DFT results

(110)-oriented CrMo4Nb surface (P4/mmm), d_slab = 8.8 Å by hybrid DFT (HSE06) -> density of states within about 0.2 eV of the Fermi energy 0.631 states/eV per atom
NiAs-type TiSe (P63/mmc), (11-20) surface, 5.0 Å film by WC -> density of states within about 0.2 eV of the Fermi energy 1.050 states/eV per atom
(0001)-oriented Sn2Ti6O surface (P-3m1), d_slab = 4.7 Å by SOGGA -> density of states within about 0.2 eV of the Fermi energy 1.374 states/eV per atom
ScGeTe3 (P21/m), isolated sheet, 2-layer by rVV10 -> density of states within about 0.2 eV of the Fermi energy 0.530 states/eV per atom